Calculations on TaIn7Se20 (P1) with r2SCAN+rVV10 yield a calculated band-gap energy of 1.05 eV.